Simulation summary

Q: What does transition-state theory on ωB97M-V//PBE0-D3(BJ) give for the gas-phase reaction La(NMe2)3 → LaH(NMe2)2 + MeN=CH2 (remark: not checked against measurements; the saddle lies below the separated products)?
A: The log10 of the HPL rate constant k∞ in s⁻¹ at 200 °C is -1.2, the log10 of the HPL rate constant k∞ in s⁻¹ at 300 °C is 2.5 and the log10 of the HPL rate constant k∞ in s⁻¹ at 400 °C is 5.0.

Q: What does transition-state theory on PBE0-D3(BJ) give for the gas-phase reaction GeH3(CF3) → GeH2 + CHF3 (remark: not checked against measurements)?
A: The log10 of the HPL rate constant k∞ in s⁻¹ at 200 °C is -13.4, the log10 of the HPL rate constant k∞ in s⁻¹ at 300 °C is -8.7 and the log10 of the HPL rate constant k∞ in s⁻¹ at 400 °C is -5.3.

Task: estimate the transition-state theory on ωB97M(2)//PBE0-D3(BJ) result for the gas-phase reaction Ti(OMe)3(OtBu) → Ti(OH)(OMe)3 + Me2C=CH2 (remark: not checked against measurements).
Answer: log10 of the HPL rate constant k∞ in s⁻¹ at 200 °C -11.1, log10 of the HPL rate constant k∞ in s⁻¹ at 300 °C -6.8 and log10 of the HPL rate constant k∞ in s⁻¹ at 400 °C -3.7

Task: estimate the transition-state theory on CCSD(T)//PBE0-D3(BJ) result for the gas-phase reaction InH2(nPr) → InH + C3H8 (remark: not checked against measurements).
Answer: log10 of the HPL rate constant k∞ in s⁻¹ at 200 °C -9.6, log10 of the HPL rate constant k∞ in s⁻¹ at 300 °C -5.6 and log10 of the HPL rate constant k∞ in s⁻¹ at 400 °C -2.9